First-principles data

According to r2SCAN+rVV10, a neutral Ge vacancy (VGe) (site 6 of 8) in TaMo$_{2}$RuGe$_{8}$ (#6) (supercell of 24 atoms) has a density of states within about 0.4 eV of the Fermi level of 0.381 states/eV per atom.

At the r2SCAN+SOC level, Sb substituting for Si (site 3 of 5) in Sn6GeSi5 (Pm) (1 in 10) shows a density of states within about 0.4 eV of the Fermi level of 0.154 states/eV per atom.

At the DFT-r2SCAN level, In on the Ge site (InGe) in Hf$_{2}$Ge (#140) (1 in every 8 substituted) shows a density of states within about 0.4 eV of the Fermi level of 0.452 states/eV per atom.

According to DFT-HSE06, a neutral native Sc interstitial (Sc$_\text{i}$) in ScPt$_{2}$Zn (#194) (supercell of 32 atoms) has a density of states within about 0.4 eV of the Fermi level of 0.312 states/eV per atom.

According to DFT-r2SCAN, Ge on the Ga site (GeGa) in MgPd$_{2}$Ga (#194) (1 in every 8 substituted) has a density of states within about 0.4 eV of the Fermi level of 0.380 states/eV per atom.

According to DFT-PBEsol, Ca3YAl8 (P3m1) has a density of states within about 0.4 eV of the Fermi level of 0.529 states/eV per atom.

According to N12, a neutral Sn vacancy in Zr2Sn (I4/mcm) (24-atom cell) has a density of states within about 0.4 eV of the Fermi level of 0.774 states/eV per atom.

At the DFT (LDA) level, Ag$_{12}$Zn$_{3}$Sn (#123) shows a density of states within about 0.4 eV of the Fermi level of 0.287 states/eV per atom.

According to optB88-vdW, Z phase (NbCrN) has a density of states within about 0.4 eV of the Fermi level of 0.403 states/eV per atom.

At the DFT-r2SCAN level, Cr on the Rh site (Cr$_\text{Rh}$) in L12 VRh$_{3}$ (1 in every 24 substituted) shows a density of states within about 0.4 eV of the Fermi level of 0.694 states/eV per atom, a spin polarisation near the Fermi level of -5.64 %, a net spin moment of the cell of 1.816 μB and a largest spin moment on one atom of 2.609 μB.

According to DFT-PBEsol, a neutral Si vacancy (VSi) in MoNi$_{2}$Si$_{2}$ (#127) (supercell of 30 atoms) has a density of states within about 0.4 eV of the Fermi level of 0.571 states/eV per atom.

At the DFT-HSE06 level, Ca on the Zr site (CaZr) (15-fold site) in D88 Zr$_{5}$Si$_{3}$ (1 in every 20 substituted) shows a density of states within about 0.4 eV of the Fermi level of 0.368 states/eV per atom.

According to DFT-r2SCAN, a neutral Pt vacancy (VPt) (next to 4 Mg, 4 Pt and 4 Zr) in Mg$_{2}$ZrPt$_{3}$ (#123) (supercell of 24 atoms) has a density of states within about 0.4 eV of the Fermi level of 0.503 states/eV per atom.

According to DFT-PBEsol, Mg$_{4}$Cr$_{4}$Fe$_{8}$B$_{15}$C (#42) has a density of states within about 0.4 eV of the Fermi level of 0.499 states/eV per atom, a spin polarisation near the Fermi level of -4.66 % and a largest spin moment on one atom of 1.096 μB.

According to LAK, Ag at a substitutional site (AgW) (14-fold site) in A15 W (doped with 3.12% silver) has a density of states within about 0.4 eV of the Fermi level of 0.391 states/eV per atom.

According to vdW-DF-cx, a neutral Al interstitial in Ca2Zn4AlGe3 (P-4m2) (40-atom cell) has a density of states within about 0.4 eV of the Fermi level of 0.216 states/eV per atom.

At the DFT-HSE06 level, W3Ti5Si8 (Pmm2) shows a density of states within about 0.4 eV of the Fermi level of 0.376 states/eV per atom.

According to DFT-PBEsol, Fe on the Co site (FeCo) in MgTl$_{2}$CoF$_{6}$ (#225) (1 in every 4 substituted) has a density of states within about 0.4 eV of the Fermi level of 0.417 states/eV per atom, a spin polarisation near the Fermi level of -100 %, a net spin moment of the cell of 13 μB and a largest spin moment on one atom of 3.751 μB.

At the optPBE-vdW level, Sr6NbO8 (I4/mmm) shows a density of states within about 0.4 eV of the Fermi level of 0.446 states/eV per atom.

At the DFT-PBEsol level, Pd$_{2}$InPb$_{3}$ (#42) shows a density of states within about 0.4 eV of the Fermi level of 0.415 states/eV per atom, a shear modulus (Hill average) of 27.33 GPa, a Young's modulus (Hill average) of 73.73 GPa, a highest zone-centre vibration of the computed cell of 164.9 cm⁻¹, an energy of mixing from PdIn2 and PdPb2 in the I4/mcm structure of 7.886 meV/atom and a Poisson's ratio (Hill average) of 0.349.

According to DFT-PBEsol, a neutral Cu-on-Y antisite in YCuAs2 (C2/m) (32-atom cell) has a density of states within about 0.4 eV of the Fermi level of 0.292 states/eV per atom.

At the DFT-r2SCAN level, Mn$_{2}$MoWPt$_{2}$Ni$_{2}$ (#69) (remark: doubtful) shows a density of states within about 0.4 eV of the Fermi level of 0.688 states/eV per atom, a spin polarisation near the Fermi level of -11.43 % and a largest spin moment on one atom of 2.720 μB.

At the r2SCAN+D3(BJ)-ATM level, a neutral interstitial C atom (C$_\text{i}$) in Sr$_{3}$MgY$_{3}$S$_{8}$ (#166) (supercell of 30 atoms) shows a density of states within about 0.4 eV of the Fermi level of 0.156 states/eV per atom.

At the rev-vdW-DF2 level, La2Pd4As3P (P-4m2) shows a density of states within about 0.4 eV of the Fermi level of 0.353 states/eV per atom.

At the DFT-r2SCAN level, Te on the S site (TeS) in Ag$_{2}$CuSbS$_{4}$ (#121) (1 in every 16 substituted) shows a density of states within about 0.4 eV of the Fermi level of 0.162 states/eV per atom.

According to DFT-r2SCAN, S2 Se2 V1 W1 (No. 156) has a density of states within about 0.4 eV of the Fermi level of 0.200 states/eV per atom, a spin polarisation near the Fermi level of -34.69 % and a largest spin moment on one atom of 0.986 μB.

At the r2SCAN+SOC level, Zn substituting for Au in BaMg2AuSi (I4mm) (1 in 5) shows a density of states within about 0.4 eV of the Fermi level of 0.391 states/eV per atom.

According to DFT-PBEsol, Zr$_{3}$Ta$_{2}$C$_{5}$ (#12) has a density of states within about 0.4 eV of the Fermi level of 0.262 states/eV per atom.

At the HISS level, Pd5SnGe (P4/mmm) shows a density of states within about 0.4 eV of the Fermi level of 0.162 states/eV per atom.

According to DFT-r2SCAN, Ti$_{2}$FePt$_{2}$CuAl$_{2}$ (#115) has a density of states within about 0.4 eV of the Fermi level of 0.470 states/eV per atom, a spin polarisation near the Fermi level of 10.64 % and a largest spin moment on one atom of 2.102 μB.

At the DFT-HSE06 level, In substituting for Pd in YPdAl5 (P4/mmm) (1 in 4) shows a density of states within about 0.4 eV of the Fermi level of 0.283 states/eV per atom.

At the LAK level, CsCl-type RhIn shows a density of states within about 0.4 eV of the Fermi level of 0.495 states/eV per atom.